Computed values

Crystal; Space group; Theory; Remark; Energy of mixing from Zn2GaAl3O8 and Zn2GaIn3O8 in the R-3m structure [meV/atom]
ordered ZnGa₀.₅Al₀.₅InO₄; No. 12; PBE+D3; doubtful: it includes the strain energy of another functional's geometry; 35.25